HSE06 predicts that Cs2SrSn2S4 (space group C2/m) has a heat of formation of -1.18 eV atom⁻¹.